First-principles data

formula	space group	method	result
Al5MnRu4	#123	r2SCAN	theoretical band gap Eg 0.00 eV
V2RhPd	P4/mmm	r2SCAN	average Bader volume per V atom 10.3 Å³; average Bader volume per Rh atom 17.1 Å³; average Bader volume per Pd atom 17.6 Å³
AlHSSe	#8	r²SCAN+rVV10	E_f -0.71 eV atom⁻¹
O7Pa2Th	#166	r2SCAN	Vzz at the Th nucleus -4.89 ×10²¹ V/m²; asymmetry parameter η of the Th EFG tensor 0.00; absolute value of eQV_zz/h at the thorium nucleus 368 MHz; position of the highest-frequency peak in the thorium NQR spectrum 110 MHz; Vzz at the Pa nucleus 2.54 ×10²¹ V/m²; asymmetry parameter η of the Pa EFG tensor 0.00
Au2Pd6Sc	#136	r2SCAN	imaginary part of the interband dielectric function at 3 eV 16; imaginary part of the interband dielectric function at 5 eV 5.6
MnO4Sr2	#14	r²SCAN+U shifted to the HSE06 gap	theoretical blueshift of the absorption onset from the bandgap 0.04 eV; lowest photon energy with direct absorption coefficient α_dir ≥ 10 μm⁻¹ 3.04 eV; coefficient of direct absorption for 589 nm light 0.00 per μm; ideal solar cell efficiency η (thickness L = 0.5 μm, direct absorption) 10.3 %
AsO4V	#52	HSE06	theoretical band gap Eg 2.55 eV
Cu2AgAu2Zn2	C2/m	r2SCAN	E_f -0.10 eV atom⁻¹
AgF11Sb2	#140	r²SCAN with spin–orbit coupling	spin splitting of the valence band 0.00 meV; α (VB spin splitting) 0.00 eV Å; energy separation of the spin-split conduction bands 0.00 meV; conduction-band spin-splitting coefficient α 0.00 eV Å
Rb3Ag4Br9	R-3m	r²SCAN+rVV10	E_f -0.98 eV atom⁻¹
Ba4GeN4	#2	r²SCAN shifted to the HSE06 gap	n(589 nm) at 21° from the b axis 2.81; principal index of refraction at λ = 589 nm with vibration direction 11° from c 2.93; refractive index at 589 nm in a direction 51° from the a axis 3.00
PTe2Y3	#12	r²SCAN+rVV10	Y 4d orbital occupancy per atom 2.1; P 3p orbital occupancy per atom 3.9; P 3p-band center vs. EF (occupied states) -3.50 eV; Te 5s orbital occupancy per atom 1.6; Te 5s-band center vs. EF (occupied states) -12.54 eV; Te 5p orbital occupancy per atom 4.6
AuLuPbS3	#63	r2SCAN	electron effective mass along b 0.28 m₀; a-axis electron effective mass 0.50 m₀; electron effective mass along the c axis 0.73 m₀
CoMgZn12	#12	r2SCAN	C46 -0.5 GPa
LaMn3O9Sr2	#15	r²SCAN+U	C44 71.8 GPa; C55 109 GPa; C66 93.0 GPa; C15 -5.3 GPa; C25 -2.2 GPa; C35 -1.7 GPa
MgV6Ge6	P6/mmm	r2SCAN	average interband ε₂ between 800 and 2500 nm 40
Hf2PSc	#63	r2SCAN	unscreened plasma frequency 2.84 eV; vF,rms 3.47 ×10⁵ m/s; resistivity–mean free path product (ρλ) 23.2 ×10⁻¹⁶ Ω m²; plasma frequency along the direction where it is lowest 1.63 eV; Drude plasma energy (maximum over directions) 3.90 eV; ρ0λ along the best axis 12.7 ×10⁻¹⁶ Ω m²
Br6K2LiV	#12	r²SCAN+U+rVV10 shifted to the HSE06 gap	refractive index at 589 nm in a direction 46° from the a axis 1.87; refractive index along the b axis at 589 nm 1.93; principal index of refraction at λ = 589 nm with vibration direction 35° from c 1.93
Co2O4Rb	#59	r²SCAN+U	average volume per atom 13.0 Å³/atom
Mg6IrBi2	Immm	r²SCAN+rVV10	CIE L* 69; CIELAB a* (+ red, − green) -5; b* -14; C* (CIELAB color) 15
CeK2MnO4	#10	r²SCAN+U	maximum local spin magnetic moment μ_spin within a sphere 4.30 μB
CoNa2O4Sr	#82	r²SCAN+U shifted to the HSE06 gap	theoretical blueshift of the absorption onset from the bandgap 0.05 eV; lowest photon energy with direct absorption coefficient α_dir ≥ 10 μm⁻¹ 3.16 eV; coefficient of direct absorption for 589 nm light 0.00 per μm; ideal solar cell efficiency η (thickness L = 0.5 μm, direct absorption) 5.5 %
ordered MgCuSb0.5As0.5	#6	r2SCAN	average Bader volume per Mg atom 6.2 Å³; average Bader volume per Cu atom 17.9 Å³; average Bader volume per Sb atom 33.0 Å³; average Bader volume per As atom 28.9 Å³
Cr4PtW	#216	r2SCAN	E_f 0.17 eV atom⁻¹
C6H12CuN4OS2	#9	r²SCAN+rVV10	effective density of states at the valence band edge at 300 K 7.5e+20 per cm³; valence-band separation Ev1 − Ev2 within the VBM spin channel 0.00 eV; energy separation between the spin-up and spin-down valence-band maxima 0.11 eV
CrBr2F2	Cmmm	r²SCAN+U+rVV10	Cr 3d orbital occupancy per atom 4.0; chromium 3d band centre (filled states only, valence band top at zero) -3.40 eV; Br 4p orbital occupancy per atom 5.1; bromine 4p band centre (filled states only, valence band top at zero) -2.42 eV; F 2p orbital occupancy per atom 5.6; fluorine 2p band centre (filled states only, valence band top at zero) -5.69 eV
SbSn5Te4	#87	r²SCAN+rVV10	DOS(EF) (with SOC) 0.37 per eV per atom
MgTiZr	#63	r2SCAN	E_f 0.04 eV atom⁻¹
Ca2CdIrO6	#148	r2SCAN	net magnetic moment μ 0.00 Bohr magnetons per atom
AgF4Y	#141	r2SCAN	B0 92 GPa
Au3Ba2Ga5	#72	r2SCAN	average Bader volume per Ba atom 25.5 Å³; average Bader volume per Au atom 27.1 Å³; average Bader volume per Ga atom 18.8 Å³
GeMnOSe	#129	r²SCAN+rVV10	Vzz at the Mn nucleus -2.94 ×10²¹ V/m²; asymmetry parameter η of the Mn EFG tensor 0.06; absolute value of eQV_zz/h at the manganese nucleus 23.5 MHz; position of the highest-frequency peak in the manganese NQR spectrum 7.04 MHz; Vzz at the Ge nucleus -33.3 ×10²¹ V/m²; asymmetry parameter η of the Ge EFG tensor 0.00